Calculated properties

Formula, Symmetry, System, Theory, Work function [eV]
NiZnSn2, P-3m1, "(10-10) slab, thickness t = 11.0 Å", LDA, 4.53
ordered PdGe0.5Si0.5, Pmn21, "(100) slab, thickness t = 6.9 Å", rev-vdW-DF2, 4.70
Si5CGe4, R3m, "(11-20) surface, 7.5 Å film", r2SCAN, 5.02
TiMoTe4, -, two-dimensional crystal, HSE06, 5.34